DFT results

Cd1 La2 Pt2(201) surface (P4/mbm, tetragonal) by PBE → vacuum work function 3.00 eV
Al1 F6 In1 (R3̄, rhombohedral) by r2SCAN+rVV10 → calculated smallest direct gap 6.33 eV
Na2BaMgV2O8 (P-3m1) by r²SCAN → V/N 13.5 Å^3/atom
F6 Sn1 Zn2 (P3̄1m, trigonal) by r²SCAN → V/N 14.0 Å^3/atom
Ba1 Na2 Sn1 Te4 (I4̄2m, tetragonal) by r2SCAN+rVV10 → density 5.06 g/cc, formation energy ΔEcp relative to the most competing phases -7 meV per atom, cohesive energy per atom 3.31 eV/atom
Ni2 Pb2 Sc1 Zr1 (R3m, rhombohedral) by r²SCAN → net spin moment 0.00 μ_B/atom
Hf1 O4 Sn1 (Pmn2₁, orthorhombic) by HSE06 → calculated Eg 4.18 eV
Ba1 Ga2 Si2(116) surface (I4/mmm, tetragonal) by r²SCAN → vacuum work function 3.39 eV
Ga2Zr2TeSe (P4mm) by r2SCAN+rVV10 → density 7.11 g/cc, formation energy ΔEcp relative to the most competing phases 72 meV per atom, cohesive energy per atom 4.80 eV/atom, DOS at the Fermi level 0.45 per eV per atom
As1 Ca1 O6 Sb1 (P312, trigonal) by HSE06 → calculated Eg 5.08 eV
Re1 Si4 V1 (P4/mmm, tetragonal) by PBEsol → V/N 12.6 Å^3/atom
4H-SiC, doped with 10^20.5 cm⁻³ Al, grown at 2200 °C with anion share 1 by VASP (PBEsol) → log₁₀ of the free-hole density nh in cm⁻³ 20.50, log10(compensating charge concentration [cm^-3]) 17.08, supersaturation Δμ -0.202 eV
WS₂:Nb ([Nb] = 10^20.5 cm⁻³, growth temperature 1100 °C, anion share 0.65) by our DFT code (r2SCAN) → log₁₀ of the free-hole density nh in cm⁻³ 20.50, supersaturation Δμ -0.209 eV
Pt on Rh(111) at 100 Pa and 160 °C by VASP (RPBE) (remark: counted from water less hydrogen) → ΔE_O 1.97 eV
Cs1 Sr1 Te4 Y2 (R3̄m, rhombohedral) by PBE → formation energy per atom -1.47 eV/atom
Ag1 Cs2 Pt3 Tl4 (P6/mmm, hexagonal) by r²SCAN → formation energy per atom -0.19 eV/atom